Crystal & Space group & System & Theory & Result \\
\hline
CaGeS$_{2}$ & P2$_{1}$/m & - & DFT (r2SCAN) & electron mass in the lightest direction 0.11 mₑ; electron mass in the heaviest direction 3.90 mₑ; density-of-states mass of the electrons 0.75 mₑ; electrons' distance to the next band at their edge 1.41 eV; electrons' least distance to the next band, among the states near their edge 1.27 eV; distance from the electrons' edge to the other spin's 0.00 eV \\
Sc2InGa3O9 & P63cm & temperature: 300 & Boltzmann equation in PET-MAD, on a structure that the potential relaxed and DFT didn't & mean lattice thermal conductivity at 300 K by the Boltzmann equation in a learned potential 8.33 W/(m K); lattice thermal conductivity in its best direction at 300 K by the Boltzmann equation in a learned potential 10.45 W/(m K); lattice thermal conductivity in its worst direction at 300 K by the Boltzmann equation in a learned potential 7.26 W/(m K); ratio of the best direction's lattice thermal conductivity to the worst's at 300 K by the Boltzmann equation in a learned potential 1.44; mean lattice thermal conductivity with one isotope of each element at 300 K by the Boltzmann equation in a learned potential 8.52 W/(m K); mean width of the phonons, as a share of their frequency, at 300 K by the Boltzmann equation in a learned potential 2.2 % \\
InTlPd$_{3}$Se$_{2}$ & R-3m & - & DFT (r2SCAN) & volume 20.5 Å³ per atom \\
TiSrCl$_{6}$ & P4$_{2}$/m & - & an independent-particle absorption spectrum (r2SCAN+rVV10, shifted to HSE06's gap) & birefringence at 589 nm 0.041; refractive index at 589 nm 2.01; theoretical height of the onset of absorption above the band gap 0.09 eV \\
PtK$_{2}$Se$_{2}$ & Immm & - & DFT (r2SCAN) & static permittivity 9.0 \\
AlCu$_{3}$ & P6$_{3}$/mmc & - & DFT (PBEsol) & phonon-limited resistivity at 300 K along the best direction 3.33 μΩ cm; ratio of the highest to the lowest resistivity by direction 1.47; phonon-limited resistivity at 77 K by Ziman's formula 0.59 μΩ cm; rise of the phonon-limited resistivity with temperature at 300 K 0.372 % per K; Drude lifetime of the electrons at 300 K 17.6 fs; plasma energy in PBEsol 8.13 eV \\
Tc2C & P-3m1 & - & r2SCAN+rVV10 & density 10.04 g/cm³; cohesive energy 6.75 eV/atom; states at Fermi level 0.783 per eV per atom \\
spinel Rh$_{2}$MgO$_{4}$ & - & temperature: 300 & DFT (r2SCAN) & lattice thermal conductivity in its best direction at 300 K by the Boltzmann equation in r2SCAN 55.21 W/(m K); mean lattice thermal conductivity with one isotope of each element at 300 K by the Boltzmann equation in r2SCAN 56.13 W/(m K); share of the heat-carrying phonons' scattering that is by four-phonon collisions at 300 K by the Boltzmann equation in r2SCAN 3 %; free path beyond which half of the heat is carried at 300 K by the Boltzmann equation in r2SCAN 206.6 nm; lattice thermal conductivity along a at 300 K by the Boltzmann equation in r2SCAN 55.21 W/(m K); lattice thermal conductivity along b at 300 K by the Boltzmann equation in r2SCAN 55.21 W/(m K) \\
Al$_{2}$Y$_{3}$La$_{3}$ & P-6m2 & - & DFT (r2SCAN) & theoretical band gap 0.00 eV \\
BeLiCsCl$_{4}$ & I-4 & - & r2SCAN+rVV10 & density 2.42 g/cm³; energy above competing phases 52 meV/atom; cohesive energy 3.67 eV/atom \\
LuZrIr2 & Fm-3m & - & DFT (r2SCAN) & volume 18.3 Å³ per atom \\
SnPb$_{5}$Y$_{2}$ & Pmmm & - & DFT (r2SCAN) & energy of formation -0.37 eV per atom \\